First-principles data

an isolated pair of neutral Si and Y atoms (lowest electronic state found, head-on collision, by centre-of-mass energy) was studied in scalar-relativistic PBE0 (remark: not checked against measurements), where its r_min at 1 eV equals 1.868 angstrom, its r_min at 3 eV equals 1.762 angstrom, its r_min at 10 eV equals 1.552 angstrom, its r_min at 30 eV equals 1.311 angstrom, its r_min at 100 eV equals 1.029 angstrom and its r_min at 300 eV equals 0.752 angstrom.
Within scalar-relativistic Hartree-Fock, a pair of neutral Sr and Cs atoms in vacuum (lowest electronic state found, head-on collision, by centre-of-mass energy) (remark: not checked against measurements) is found to have a r_min at 1 eV of 3.406 angstrom, a r_min at 3 eV of 2.703 angstrom, a r_min at 10 eV of 2.138 angstrom, a r_min at 30 eV of 1.721 angstrom, a r_min at 100 eV of 1.315 angstrom and a r_min at 300 eV of 0.985 angstrom.
a pair of neutral Si and Ge atoms in vacuum (lowest electronic state found, head-on collision, by centre-of-mass energy) was studied in scalar-relativistic MP2 (remark: not checked against measurements), where its r_min at 1000 eV equals 0.4796 angstrom and its r_min at 3000 eV equals 0.3185 angstrom.
Within scalar-relativistic Hartree-Fock, a pair of neutral C and Ca atoms in vacuum (lowest electronic state found, head-on collision, by centre-of-mass energy) (remark: not checked against measurements) is found to have a r_min at 1 eV of 1.732 angstrom, a r_min at 3 eV of 1.612 angstrom, a r_min at 10 eV of 1.256 angstrom, a r_min at 30 eV of 0.969 angstrom, a r_min at 100 eV of 0.735 angstrom and a r_min at 300 eV of 0.525 angstrom.
Within scalar-relativistic MP2, an isolated pair of neutral Na and Cd atoms (lowest electronic state found, head-on collision, by centre-of-mass energy) (remark: not checked against measurements) is found to have a r_min at 1 eV of 2.288 angstrom, a r_min at 3 eV of 1.938 angstrom, a r_min at 10 eV of 1.563 angstrom, a r_min at 30 eV of 1.271 angstrom, a r_min at 100 eV of 0.992 angstrom and a r_min at 300 eV of 0.736 angstrom.
Within scalar-relativistic Hartree-Fock, a pair of neutral O and Ar atoms in vacuum (lowest electronic state found, head-on collision, by centre-of-mass energy) (remark: not checked against measurements) is found to have a r_min at 1000 eV of 0.3443 angstrom and a r_min at 3000 eV of 0.210 angstrom.
an isolated pair of neutral V and Zr atoms (lowest electronic state found, head-on collision, by centre-of-mass energy) was studied in scalar-relativistic LDA (remark: not checked against measurements), where its r_min at 1000 eV equals 0.576 angstrom and its r_min at 3000 eV equals 0.397 angstrom.
Within scalar-relativistic PBE0, a pair of neutral Se and Tl atoms in vacuum (lowest electronic state found, head-on collision, by centre-of-mass energy) (remark: not checked against measurements) is found to have a r_min at 300 eV of 0.947 angstrom, a r_min at 1000 eV of 0.702 angstrom and a r_min at 3000 eV of 0.514 angstrom.